Zr4IrGa(100) surface (I422), 13.2 Å thick film by r2SCAN+SOC => density of states within about 0.2 eV of the Fermi level 0.990 states/eV per atom
CsInBiH (P3m1) by LAK => theoretical band gap 0.3 eV
Ta3Nb5Co8 (Cm) by r2SCAN => volume 14 Å³ per atom
ordered NbTe1.75S0.25 (P3m1) by LDA (remark: doubtful: it includes the strain energy of another functional's geometry) => energy of mixing from NbTe2 and NbS2 in the P-3m1 structure -2.056 meV/atom
TiAgIn (P63/mmc), (11-20) surface, 7.0 Å film by HSE12s => theoretical band gap 0.0 eV
Fe2Co3Pt5 (P4/mmm) by EAM (force field) => elastic constant C44 93.95 GPa, Poisson's ratio (Hill average) 0.373, longitudinal speed of sound in a polycrystal 4.345 km/s, transverse speed of sound in a polycrystal 1.953 km/s, elastic Debye temperature 280.0 K
thortveitite-type manganous pyrophosphate, Bi_Mn center, 1/8 substitution by optB86b-vdW (remark: not the ground state) => theoretical gap between filled and empty levels 0.526 eV
Fe2Co3Pt4(001) surface (C2/m), 7.5 Å thick film by LDA => net moment 1.4 μB per atom
Ti4NbGe3 (I4/mcm), (101) surface, 11.3 Å film by PBEsol => density of states within about 0.2 eV of the Fermi level 0.995 states/eV per atom
Hf2CrSi2 (P4/mbm) by r2SCAN => density of states within about 0.2 eV of the Fermi level 0.443 states/eV per atom
L12 Au3Cu, Hf_Cu center, 1/8 substitution by vdW-DF3-opt1 => density of states within about 0.4 eV of the Fermi level 0.368 states/eV per atom
YCu3P2 (P-3m1), (11-20) surface, 3.9 Å film by LDA (remark: doubtful: it includes the strain energy of another functional's geometry) => surface energy 1.3 J/m²